compound & symmetry & system & method & G$_{Hill}$ [GPa] & Hill Young's modulus E$_H$ [GPa] & single-crystal elastic constant C11 [GPa] & single-crystal elastic constant C12 [GPa] & single-crystal elastic constant C13 [GPa] & single-crystal elastic constant C33 [GPa] \\
\hline
Fe3 Mn2 Pt5 & P4/mmm & cell parameters taken from Mn$_2$Fe$_3$Ni$_5$ & MACE-MPA-0 (machine-learned potential) & 218.0 & 563.1 & 789.8 & 156.1 & 355.2 & 768.0 \\
Al2 Ga4 In1 P7 & R3m & - & SevenNet-0 (machine-learned potential) & 28.68 & 76.03 & 114.0 & 53.56 & 49.10 & 122.5 \\